DFT results

transition-state theory on ωB97M-V//r2SCAN+rVV10 gives (diisopropylamino)silane adsorbed on SiOCH model surface of methylated a-SiO2 (2.8 Si-CH3/nm², 1.4 OH/nm²) (slab cell with a surface area of 1.45 nm²) (remark: not checked against measurements; one patch of a glass that a learned potential made; the slab may have a lower form) a k_B T² d ln k_des/dT for molecular desorption at 250 °C of 0.70 eV, a decadic logarithm of the molecular desorption rate constant in s⁻¹ at 150 °C of 10.4, a decadic logarithm of the molecular desorption rate constant in s⁻¹ at 250 °C of 12.0 and a decadic logarithm of the molecular desorption rate constant in s⁻¹ at 350 °C of 13.1.